First-principles data

crystal & system & theory & remark & result \\
\hline
Si(100)-(2×1) surface with every surface dimer terminated by one H per atom & etch step (*Si)2(*SiH)GeF + HF(g) → (*Si)(*SiH)GeF2 + *SiH (HF breaking the Ge-Si back bond; Ge in place of the reacting Si atom), cell area 1.18 nm² & ωB97M-V//r²SCAN+rVV10 & r2SCAN+rVV10 missed its lab check on barriers & ΔE‡ relative to the adsorbed state 2.11 eV; energy of the TS referenced to the separated reactants 1.56 eV; barrier height for the reverse reaction 1.60 eV \\
amorphous SiO2 with 4.1 OH per nm² & reaction O-H* + O-AlMeCl* → (O)2AlCl* + CH4 (later ligand exchange; following O-H* + AlMe2Cl → O-AlMeCl* + CH4; the grafted Al is bonded to one O and one OH of the surface), 1.45 nm² cell & r²SCAN+rVV10 & this method missed its lab check on barriers; one patch of a glass that a learned potential made & forward reaction barrier, E_a,fwd 1.31 eV; reverse barrier height with respect to the products in their adsorbed state 1.51 eV \\